First-principles data

## ZnSe (F-43m) at 6.25% Sb occupancy of the Se site (1.4×10²¹ Sb atoms per cm³), periodic dopants in the neutral charge state, lattice vectors of the r2SCAN-relaxed undoped host, spin-orbit effects omitted
LAK on r²SCAN geometries results
remark: not checked against measurements; its carriers are neither clearly free nor bound; the valence band edge is ill-defined
computed average minority-spin Sb p-level energy in the gap above the valence-band edge: 0.34 eV
computed minority-spin Sb p gap-level bottom above the VBM: 0.12 eV
computed top of the spin-minority Sb p states within the gap relative to the valence band maximum: 0.61 eV
occupation of the minority-spin Sb p level in the band gap: 74 %
share on Sb of the minority-spin Sb p level in the gap: 41 %